Simulation summary

Q: What does r2SCAN+rVV10 give for Hf₀.₂₅Zr₀.₇₅O₂ in the antipolar orthorhombic Pbca structure with a non-compensated O vacancy content of 1.56% (per O site) (fully relaxed, single Zr₂₄Hf₈O₆₃ SQS)?
A: The volume/cation is 33.39 Å³.

Q: What does r2SCAN+rVV10 give for Hf₀.₅Zr₀.₅O₂ (polar orthorhombic Pca2₁) doped with Ca on 3.12% of the cation sublattice and charge-balanced by vacancies on 1.56% of O sites ((111) film, εxx = εyy = +1%, single SQS cell (Zr₁₆Hf₁₅CaO₆₃))?
A: The volume/cation is 34.07 Å³, the mean displacement of the anions along the polar axis from the cubic fluorite positions is 0.266 Å and the mean in-plane stress (tensile positive) is 3.6 GPa.

Q: What does r2SCAN+rVV10 give for monoclinic (P21/c) HfO2 with La on 6.25% of the cation sites and Nb on 6.25% of the cation sites (clamped to the polar phase's (001) plane at +2% biaxial strain, in its own lowest orientation, one quasi-random Hf28La2Nb2O64 cell)?
A: The volume/cation is 35.14 Å³ and the mean in-plane stress (tensile positive) is 0.0 GPa.

Task: estimate the r2SCAN+rVV10 result for scandium-doped wurtzite AlN (12.5% of cation sites) (fully relaxed, single Al₄₂Sc₆N₄₈ SQS).
Answer: volume/cation 21.60 Å³, lattice constant ratio (c/a) 1.581 and average internal structural parameter u 0.3854

Q: What does r2SCAN+rVV10 give for polar orthorhombic (Pca21) Hf0.5Zr0.5O2 with Gd on 6.25% of the cation sites, Ge on 3.12% of the cation sites and compensating vacancies on 1.56% of the O sites (stress-free, one quasi-random Zr15Hf14Gd2GeO63 cell)?
A: The volume/cation is 33.91 Å³ and the mean displacement of the anions along the polar axis from the cubic fluorite positions is 0.249 Å.

Task: estimate the r2SCAN+rVV10 result for rocksalt-structured Al₀.₆₇Sc₀.₃₃N with substitutional B at a cation fraction of 4.17% (fully relaxed, single Al₃₀Sc₁₆B₂N₄₈ SQS).
Answer: volume/cation 18.81 Å³

Task: estimate the r2SCAN+rVV10 result for orthorhombic Pbca (antipolar) ZrO₂ doped with Sn at a 3.12% cation-site fraction and made O-deficient by uncompensated vacancies on 1.56% of O sites (fully relaxed, single Zr₃₁SnO₆₃ SQS).
Answer: volume/cation 33.70 Å³

Task: estimate the r2SCAN+rVV10 result for orthorhombic antipolar HfO₂ (space group No. 61, Pbca) containing cerium on 6.25% of its cation sites (film constrained in plane to the (001) net of the polar phase, biaxially strained by 0%, own lowest-energy orientation, alloy modeled by one Hf₃₀Ce₂O₆₄ SQS).
Answer: volume/cation 33.31 Å³ and mean in-plane stress (tensile positive) -0.6 GPa

Task: estimate the r2SCAN+rVV10 result for monoclinic HfO₂, space group P21/c, doped with strontium (3.12% of cation sites) and containing 1.56% compensating oxygen vacancies (film constrained in plane to the (001) net of the polar phase, biaxially strained by +2%, own lowest-energy orientation, alloy modeled by one Hf₃₁SrO₆₃ SQS).
Answer: volume/cation 34.64 Å³ and mean in-plane stress (tensile positive) -0.5 GPa

Task: estimate the r2SCAN+rVV10 result for monoclinic Hf₀.₅Zr₀.₅O₂, space group P21/c, doped with barium (3.12% of cation sites) and containing 1.56% compensating oxygen vacancies (film constrained in plane to the (001) net of the polar phase, biaxially strained by 0%, own lowest-energy orientation, alloy modeled by one Zr₁₆Hf₁₅BaO₆₃ SQS).
Answer: volume/cation 34.66 Å³ and mean in-plane stress (tensile positive) -0.7 GPa

Task: estimate the r2SCAN+rVV10 result for AlN (wurtzite), Ca content 25% and Hf content 25% of cation sites (fully relaxed, single Al₂₄Ca₁₂Hf₁₂N₄₈ SQS).
Answer: volume/cation 25.97 Å³, lattice constant ratio (c/a) 1.506 and average internal structural parameter u 0.4001

Task: estimate the r2SCAN+rVV10 result for Ce-doped polar orthorhombic Hf₀.₅Zr₀.₅O₂ (Pca2₁) with Ce on 6.25% of cation sites (-2% biaxially strained (111) film, disorder represented by a single Hf₁₅Zr₁₅Ce₂O₆₄ SQS, concerted polarization flip, polar and spacer layers exchanging roles).
Answer: VTS per cation 33.75 Å³ and calculated Eg (at the transition state) 2.62 eV

Task: estimate the r2SCAN+rVV10 result for antipolar o-HfO₂ (Pbca) with 9.38% Co cation substitution compensated by 4.69% vacancies on the O sublattice (fully relaxed, single Hf₂₉Co₃O₆₁ SQS).
Answer: volume/cation 32.74 Å³ and total magnetic moment of the cell (spin only, ferromagnetic initialization) 9 Bohr magnetons

Q: What does r2SCAN+rVV10 give for lutetium-doped wurtzite AlN (16.7% of cation sites) ((0001) film biaxially strained by -3%, one Al₄₀Lu₈N₄₈ SQS, P reversal in 48 f.u., lowest path found, path unconstrained)?
A: The VTS per cation is 22.14 Å³, the saddle-point c/a ratio is 1.699 and the calculated Eg (at the transition state) is 3.66 eV.

Q: What does r2SCAN+rVV10 give for layered hexagonal AlN doped with 16.7 cat% La, held flat (+3% biaxial strain relative to the wurtzite phase's (0001) plane, one Al₄₀La₈N₄₈ SQS cell)?
A: The volume/cation is 23.08 Å³, the lattice constant ratio (c/a) is 1.427 and the mean in-plane stress (tensile positive) is -7.9 GPa.

Q: What does r2SCAN+rVV10 give for gadolinium-doped wurtzite GaN (8.33% of cation sites) ((0001) film biaxially strained by +2%, one Ga₄₄Gd₄N₄₈ SQS, P reversal in 48 f.u., lowest path found, path unconstrained) (remark: 4f levels left out)?
A: The VTS per cation is 24.58 Å³, the saddle-point c/a ratio is 1.580 and the calculated Eg (at the transition state) is 1.85 eV.

Q: What does r2SCAN+rVV10 give for polar orthorhombic HfO₂ (space group Pca2₁) (film orientation (111), biaxial strain ε = +1%)?
A: The volume/cation is 33.49 Å³, the mean displacement of the anions along the polar axis from the cubic fluorite positions is 0.278 Å and the mean in-plane stress (tensile positive) is 3.9 GPa.

Q: What does r2SCAN+rVV10 give for polar orthorhombic (Pca21) Hf0.5Zr0.5O2 with Ce on 9.38% of the cation sites (stress-free, one quasi-random Zr15Hf14Ce3O64 cell)?
A: The volume/cation is 34.26 Å³ and the mean displacement of the anions along the polar axis from the cubic fluorite positions is 0.272 Å.

Q: What does r2SCAN+rVV10 give for HfO₂ in the tetragonal P42/nmc phase with 6.25% silicon substitution on the cation sublattice (film constrained in plane to the (111) net of the polar phase, biaxially strained by +3%, own lowest-energy orientation, alloy modeled by one Hf₃₀Si₂O₆₄ SQS) (remark: the tetragonal cell is distorted, and is tetragonal only on average)?
A: The volume/cation is 33.65 Å³ and the mean in-plane stress (tensile positive) is 4.1 GPa.

Q: What does r2SCAN+rVV10 give for tetragonal (P42/nmc) HfO2 with N on 1.56% of the anion sites and F on 1.56% of the anion sites (stress-free, Hf32O62NF cell)?
A: The volume/cation is 33.05 Å³.

Task: estimate the r2SCAN+rVV10 result for rocksalt-structured Ga₀.₇₅Sc₀.₂₅N with substitutional In at a cation fraction of 12.5% (fully relaxed, single Ga₃₀Sc₁₂In₆N₄₈ SQS).
Answer: volume/cation 20.58 Å³

Task: estimate the r2SCAN+rVV10 result for antipolar o-ZrO₂ (Pbca) with 3.12% Ni cation substitution compensated by 1.56% vacancies on the O sublattice (fully relaxed, single Zr₃₁NiO₆₃ SQS).
Answer: volume/cation 33.64 Å³ and total magnetic moment of the cell (spin only, ferromagnetic initialization) 2 Bohr magnetons

Task: estimate the r2SCAN+rVV10 result for polar orthorhombic ZrO₂ (space group Pca2₁) (film orientation (011), biaxial strain ε = -3%).
Answer: volume/cation 32.84 Å³, mean displacement of the anions along the polar axis from the cubic fluorite positions 0.305 Å and mean in-plane stress (tensile positive) -11.8 GPa

Task: estimate the r2SCAN+rVV10 result for layered hexagonal GaN doped with 8.33 cat% B, held flat (-1% biaxial strain relative to the wurtzite phase's (0001) plane, one Ga₄₄B₄N₄₈ SQS cell).
Answer: volume/cation 22.09 Å³, lattice constant ratio (c/a) 1.723 and mean in-plane stress (tensile positive) -18.0 GPa